compound, case, functional, remark, NQCC C_Q for ¹⁷O [MHz]
InGaZnO4 quenched into the amorphous state at 3 K ps⁻¹, "O atom (bonded to 1 In, 2 Ga and 1 Zn; 3.20 Å from the defect) at an O vacancy holding one H (charge -1; as H on metal; the missing O was bonded to 3 In; nearest metals In at 1.6 Å, In at 2.1 Å, In at 2.2 Å, Ga at 2.9 Å and Ga at 3.5 Å)", LAK on r2SCAN geometries, "such values missed their lab check; a learned potential made the glass; metals trap two of the electrons, and in HSE06 such forms are almost never as stable as charge +1", -1.62